Computed values

Calculations on InPd2Cu [Fm-3m] with MACE-MPA-0 (machine-learned potential) yield a lowest optical-branch frequency at the BZ center (negative for an imaginary mode) of 113.8 cm⁻¹.